DFT results

crystal, space group, system, functional, remark, E_surf [J/m²], lab value
wulfenite (PbMoO4), I41/a, "(001) surface, 6.0 Å film", r2SCAN, -, 0.3, -
NiAs-type PtSb, P63/mmc, "(10-10) surface, 3.7 Å film", PBE, -, 0.6, -
FeRu, "Fd-3m, #227", "(001) surface plane, 5.5 Å thick layer", r2SCAN+rVV10, not the ground state; doubtful: it includes the strain energy of another functional's geometry, 3.0, -
CuSnP2, "I-42d, #122", "(110) surface plane, 5.9 Å thick layer", LDA, doubtful: it includes the strain energy of another functional's geometry, 0.9, -
ordered Mg0.2Cd0.2Zn0.6Se, "R3m, #160", "(11-20) surface plane, 8.2 Å thick layer", PET-MAD-S 1.6 (machine-learned potential), -, 0.4, -
SrAlGe, P-6m2, "(11-20) surface, 6.5 Å film", PBE, -, 0.8, -
TiO2(B), C2/m, "(001) surface, 12.7 Å film", PBE, -, 0.4, "TiO2 (rutile, P42/mnm): mean surface energy 2.2 J/m² (calorimetry)"
HfZrO4, Pmmn, "(100) surface, 7.2 Å film", MACE-MPA-0 (machine-learned potential), -, 0.9, -
YTaGa6, "I4mm, #107", "(100) surface plane, 4.0 Å thick layer", PBE, "doubtful: the cells may differ in a second way, such as a distortion that only some of them made, so their differences needn't come from the stated change", 1.0, -
L12 AuCu3, "Pm-3m, #221", "(111) surface plane, 10.9 Å thick layer", PBE, -, 1.1, -
MoFe2B4, Immm, "(001) surface, 6.3 Å film", PBEsol, -, 2.8, -
VGe2Sb, "R3m, #160", "(11-20) surface plane, 3.6 Å thick layer", LDA+SOC, doubtful: it includes the strain energy of another functional's geometry, 0.9, -
LaAu, "Cmcm, #63", "(010) surface plane, 11.4 Å thick layer", r2SCAN, -, 0.8, -
alpha-molybdenum disilicide, -, "(001) surface plane, 11.8 Å thick layer", LDA (VWN), doubtful: it includes the strain energy of another functional's geometry, 2.6, -
orthorhombic Ti3Sn, -, "(001) surface plane, 4.7 Å thick layer", r2SCAN+rVV10, doubtful: it includes the strain energy of another functional's geometry, 1.9, -
Al5InN6, "P31m, #157", "(10-10) surface plane, 4.8 Å thick layer", LDA, doubtful: it includes the strain energy of another functional's geometry, 2.4, -